{"compound": "CdSn2S3", "space_group": "Cmmm", "method": "rev-vdW-DF2", "volume [Å³ per atom]": 23}
{"compound": "In2ZrSc3C2", "space_group": "P-3m1, No. 164", "method": "PET-OMAD-S (machine-learned potential)", "lowest optical phonon at the zone centre (negative if imaginary) [cm⁻¹]": 28.55}
{"compound": "NbV3Ge8", "space_group": "Immm", "method": "DFT (r2SCAN)", "energy of formation [eV per atom]": -0.1}
{"compound": "Tl4SSe", "space_group": "C2/m, No. 12", "system": "(010) biaxial strain, ε = -1.6%", "method": "r2SCAN+rVV10", "longest distance from S to its first shell of neighbours [Å]": 2.951}
{"compound": "SnTi5", "space_group": "Cmmm, No. 65", "method": "DFT (PBEsol)", "volume [Å³ per atom]": 17}
{"compound": "Ag6AuCuSc4", "space_group": "I4mm, No. 107", "method": "r2SCAN+rVV10+SOC", "calculated band gap [eV]": 0.0}
{"compound": "C2H7N3O2", "space_group": "P-1, No. 2", "system": "(010) biaxial strain, ε = -1.2%", "method": "rVV10", "remark": "doubtful", "hole mass (harmonic mean over directions) [m_e]": 3.558}
{"compound": "Co2Pt", "space_group": "C2/m", "system": "spins ferromagnetic", "method": "DFT-LDA", "calculated band gap [eV]": 0.0}
{"compound": "BaCa3Au6Cu2", "space_group": "R3m", "method": "DFT (r2SCAN)", "energy of formation [eV per atom]": -0.5}
{"compound": "Pt3Fe4Mn", "space_group": "Pm, No. 6", "system": "(001) biaxial strain, ε = +2%", "method": "DFT (r2SCAN)", "calculated band gap [eV]": 0.0}
{"compound": "Ti4CuNi2Pt", "space_group": "P4mm, No. 99", "system": "using the PtNi2CuAl4 cell parameters", "method": "DFT (r2SCAN)", "mean distance to the nearest neighbour [Å]": 2.524, "mean distance from the Ti site to its first shell of neighbours [Å]": 2.705}
{"compound": "Ca2NiPtO6", "space_group": "P-3m1", "method": "DFT (PBEsol)", "lowest optical phonon at the zone centre (negative if imaginary) [cm⁻¹]": -157.7}
{"compound": "Ge5Si4C", "space_group": "Imm2, No. 44", "method": "GFN1-xTB (tight binding)", "density of states within about 0.2 eV of the Fermi level [states/eV per atom]": 0.067}
{"compound": "BaAuSn3", "space_group": "I4mm", "system": "-3% biaxial strain in the (001) plane, other dimensions held", "method": "hybrid DFT (HSE06)", "density of states within about 0.2 eV of the Fermi level [states/eV per atom]": 0.187}
{"compound": "Hf2Pt6C", "space_group": "Fm-3m", "method": "DFT (PBEsol)", "density [g/cm³]": 18.67, "mean distance to the nearest neighbour [Å]": 2.274, "lattice constant a [Å]": 8.181, "mean distance from the Pt site to its first shell of neighbours [Å]": 2.097}
{"compound": "Ba2MnSe4", "space_group": "Fmmm", "system": "-3% uniaxial strain along [100]", "method": "PBEsol+DMFT", "remark": "not the ground state", "largest lasting moment of a d shell in the paramagnet [μB]": 3.445, "largest instantaneous moment of a d shell [μB]": 3.634}
{"compound": "Al5GaInN7", "space_group": "R3m, No. 160", "method": "DD-r2SCANH", "calculated smallest direct gap [eV]": 3.312}
{"compound": "Ni3Sn4", "space_group": "C2/m", "system": "-3.6% uniaxial strain along [100]", "method": "SevenNet-l3i5 (machine-learned potential)", "energy relative to the unstrained cell [meV/atom]": 5.892, "uniaxial stress, positive in tension [GPa]": -2.889}
{"compound": "C14H30Cl2N4O8", "space_group": "P1, No. 1", "system": "under 2 GPa", "method": "PET-MAD-S 1.6+D3(BJ) (machine-learned potential)", "lowest optical phonon at the zone centre (negative if imaginary) [cm⁻¹]": 38.08}
{"compound": "CaH2F4", "space_group": "Fddd", "method": "DFT (r2SCAN)", "bulk modulus [GPa]": 63}
{"compound": "SnPb2HgTe4", "space_group": "P2/m, No. 10", "method": "MACE-MPA-0 (machine-learned potential)", "bulk modulus [GPa]": 38}
{"compound": "Ti3PtS8", "space_group": "R-3m", "method": "PET-OMat-S+D3(BJ) (machine-learned potential)", "lowest optical phonon at the zone centre (negative if imaginary) [cm⁻¹]": -122.9}
{"compound": "In2Al2PAs3", "space_group": "Cmm2", "method": "DFT (r2SCAN)", "volume [Å³ per atom]": 25}
{"compound": "Ga2Ag3Sr", "space_group": "P6/mmm, No. 191", "method": "AM05", "lowest optical phonon at the zone centre (negative if imaginary) [cm⁻¹]": 60.30}